Computed values

Formula, Space group, System, Theory, Volume [Å³/atom]
TmMn3Fe4O12, Immm, -, PBE+U, 10.6
TiSi4C5, R3m, +1.2% biaxial strain in the (11-20) plane, GGA-PBE, 11.2